First-principles data

| Formula | Case | Theory | Remark | Et − Ev (+2/0), 4H-SiC [eV] | +2/0 transition level below the CBM of 4H-SiC [eV] | +2/0 trap level above the valence band edge of amorphous SiO₂ [eV] | (+2/0) charge transition level below the CBM of amorphous SiO₂ [eV] |
|---|---|---|---|---|---|---|---|
| C vacancy near the SiO₂/4H-SiC(1-100) interface | depth 0.2 Å on the 4H-SiC side of interface 2, 1O+3Si coordination | HSE06 | one site in one model; the defect moves or rebonds away from this site; includes a wider rearrangement of the stack; this method missed its lab check | 0.31 | 2.82 | 2.81 | 4.66 |